DFT results

[r2SCAN+D4] triclinic F31Ge16I [P1, #1]: computed smallest direct gap = 4.09 eV
[HSE06 hybrid DFT] cubic ordered In0.5Ga0.5As [F-43m, #216]: computed smallest direct gap = 0.42 eV, computed band gap with SOC = 0.30 eV, mass density = 5.40 g/cm³, energy relative to competing phases = 31 meV per atom; vs observed: In0.5Ga0.5As (alloy, F-43m): band gap 0.72 eV (polycrystal, 300 K, direct, n = 5e16 to 2.5e18 cm-3, photoconductivity), band gap 0.75 eV
[HSE06 hybrid DFT] orthorhombic O7Y2Zr2 [Ama2, #40]: computed smallest direct gap = 5.33 eV, mass density = 5.52 g/cm³, energy relative to competing phases = 41 meV per atom
[HSE06 hybrid DFT] Sc3InO6 [R-3]: computed smallest direct gap = 5.86 eV, mass density = 4.69 g/cm³, energy relative to competing phases = 58 meV per atom
[HSE06 hybrid DFT] cubic Ga2O7Th2 [Fd-3m, #227]: computed smallest direct gap = 4.64 eV
[HSE06 hybrid DFT] tetragonal Ba2CuGaS4 [I-4, #82]: computed smallest direct gap = 2.53 eV, computed band gap with SOC = 2.52 eV, mass density = 4.52 g/cm³, energy relative to competing phases = 88 meV per atom
[HSE06 hybrid DFT] rhombohedral CaHgO2 [R-3m, #166]: computed smallest direct gap = 4.25 eV, computed band gap with SOC = 3.73 eV
[HSE06 hybrid DFT] monoclinic In2O7Si2 [P2_1/c, #14]: computed smallest direct gap = 4.78 eV, mass density = 5.05 g/cm³, energy relative to competing phases = -9 meV per atom; vs observed: In2O7Si2 (C2/m): density 5112 kg/m³